Pd12TeSeS2 in Imm2 by MACE-MPA-0 (machine-learned potential) (remark: doubtful: it relaxed to a cell whose proportions differ from the given one's by over 8%) -> volume 17 Å³/atom